Simulation summary

We ran GGA-PBE on a freestanding sheet of InI (+0.5% uniaxial strain in its plane, at right angles to a shortest lattice vector) (remark: doubtful) and found that its hole conductivity effective mass (directional harmonic mean) is 0.279 m0.

When GaAlPBi (Pmm2) (on the lattice of GaAlPSb) is calculated with GGA-PBEsol, the average distance from each atom to its closest neighbor is 2.453 angstrom and the mean bond length between the Bi site and its 4 nearest neighbours is 2.635 angstrom.

We ran BLYP on HfGeO4 (Cmmm) (+3.6% shear strain between [001] and [100]) and found that its minimum optical phonon frequency ω_min at the Γ point (imaginary modes negative) is 135.8 1/cm.

We ran GGA-PBE on Cs2SnPbCl3Br3 (Pm) (at 4.5 GPa) and found that its average volume per atom is 32.0 Å³/atom.

We ran optB88-vdW on PbSiGe2 (P-4m2) (P-4m2 order) and found that its D(E) averaged from about 0.4 eV below to about 0.4 eV above E_F is 0.133 states/eV per atom.

We ran PET-OMat-S (machine-learned potential) on rhombohedral Sb (R-3m) (+4.5% shear strain between [0001] and [1-100]) and found that its minimum optical phonon frequency ω_min at the Γ point (imaginary modes negative) is 106.0 1/cm.

We ran GGA-PBEsol on Ni20B6Sn3 (Fm-3m) (+3% uniaxial strain along [111], other dimensions held) and found that its largest local spin magnetic moment μ_spin is 0.001 Bohr magnetons.

When SiGe (P63mc) (-4.5% biaxial strain in the (11-20) plane) is calculated with GGA-PBEsol, the average volume per atom is 20.2 Å³/atom.